| Compound | Space group | Theory | Formation energy [eV per atom] |
|---|---|---|---|
| MnOsO4 | #65 | r2SCAN | -1.5 |
| Li2CoAlO4 | #164 | r2SCAN | -2.3 |
| SrCoO3 | #123 | r2SCAN+U | -1.9 |
| CaN2 | #139 | r2SCAN | -0.6 |